Calculated properties

formula, system, method, remark, Ti 2p3/2 XPS peak position on a Fermi-referenced binding-energy scale calibrated with one measured line [eV]
bare TiN(100), "surface Ti atom (bonded to 5 N, and to C of the adsorbate; 0.1 Å above the adsorbate-free surface's top heavy atom) beside intact adsorbed Mo(CO)6, coverage 0.86 per nm²", RPBE ΔSCF on r²SCAN+rVV10 geometries, "its lab check passed, but had no case like this; its calibration, in a metal, may not carry over", 454.69
clean C54 TiSi2(001) surface, "surface Ti atom (bonded to 8 Si, and to 5 C of the adsorbate; 0.5 Å above the adsorbate-free surface's top heavy atom) beside intact adsorbed CoCp2, coverage 0.64 × 10¹⁴ cm⁻²", PBEsol ΔSCF on r²SCAN+rVV10 geometries, "its lab check passed, but had no case like this; the thin slab distorts; the surface is metastable, as it has a lower form; partly dissociated, with a bond stretched by over 18%; its calibration, in a metal, may not carry over", 454.37